Calculated properties

- NbWSSe3 (P3m1, no. 156): optB88-vdW (remark: doubtful: it includes the strain energy of another functional's geometry) energy of formation -0.8 eV per atom